Relaxed structures from a DFT study of MoOI2 adsorbed on Mo(111)

They can include metastable forms and reference structures, such as a clean host or a free molecule. Learned potentials proposed many of the starting structures, and made any amorphous part.

A slab (I2Mo85O), relaxed in rev-vdW-DF2 with the first 42 atoms held:
88
Lattice="11.7814 0 0 -5.8907 10.203 0 0 0 25" pbc="T T F"
Mo 9.257 0.486 6
Mo 1.683 1.943 6
Mo 5.891 3.401 6
Mo -1.683 4.859 6
Mo 2.525 6.316 6
Mo 6.732 7.774 6
Mo -0.841 9.231 6
Mo 6.732 0.972 6.909
Mo -0.841 2.429 6.909
Mo 3.366 3.887 6.909
Mo 7.574 5.344 6.909
Mo 0 6.802 6.909
Mo 4.208 8.26 6.909
Mo -3.366 9.717 6.909
Mo 0 0 7.818
Mo 4.208 1.458 7.818
Mo 8.415 2.915 7.818
Mo 0.842 4.373 7.818
Mo 5.049 5.83 7.818
Mo -2.525 7.288 7.818
Mo 1.683 8.745 7.818
Mo 9.257 0.486 8.727
Mo 1.683 1.943 8.727
Mo 5.891 3.401 8.727
Mo -1.683 4.859 8.727
Mo 2.525 6.316 8.727
Mo 6.732 7.774 8.727
Mo -0.841 9.231 8.727
Mo 6.732 0.972 9.636
Mo -0.841 2.429 9.636
Mo 3.366 3.887 9.636
Mo 7.574 5.344 9.636
Mo 0 6.802 9.636
Mo 4.208 8.26 9.636
Mo -3.366 9.717 9.636
Mo 0 0 10.545
Mo 4.208 1.458 10.545
Mo 8.415 2.915 10.545
Mo 0.842 4.373 10.545
Mo 5.049 5.83 10.545
Mo -2.525 7.288 10.545
Mo 1.683 8.745 10.545
Mo -1.68 4.85 11.446
Mo 9.259 0.485 11.472
Mo 1.677 1.944 11.473
Mo 5.894 3.403 11.474
Mo 2.523 6.312 11.466
Mo 6.728 7.774 11.467
Mo -0.835 9.235 11.466
Mo 6.73 0.972 12.388
Mo -0.844 2.426 12.366
Mo 3.369 3.886 12.387
Mo 7.577 5.346 12.375
Mo -0.009 6.804 12.391
Mo 4.211 8.253 12.395
Mo -3.371 9.72 12.395
Mo 4.197 1.448 13.297
Mo 8.429 2.926 13.317
Mo 0.825 4.365 13.31
Mo 5.067 5.839 13.296
Mo -2.545 7.294 13.271
Mo 1.68 8.733 13.295
Mo 5.876 10.199 13.309
Mo 9.229 0.499 14.239
Mo 5.891 3.395 14.204
Mo -1.707 4.88 14.192
Mo 1.677 1.954 14.257
Mo 2.529 6.294 14.25
Mo 6.759 7.78 14.269
Mo -0.869 9.215 14.257
Mo 6.721 0.964 15.01
Mo 3.401 3.878 15.01
Mo 0.008 6.809 15.033
Mo 4.202 8.255 15.025
Mo -3.388 9.737 15.031
Mo -0.843 2.37 15.058
Mo 7.566 5.356 15.094
Mo 4.209 1.446 15.747
Mo 0.847 4.414 15.812
Mo 5.021 5.807 15.792
Mo 1.692 8.721 15.75
Mo 5.871 10.174 15.797
Mo 8.377 2.902 15.9
Mo -2.495 7.351 15.915
Mo -1.647 4.895 16.698
O -2.106 6.549 17.614
I 6.728 4.522 17.751
I 10.466 2.227 17.859
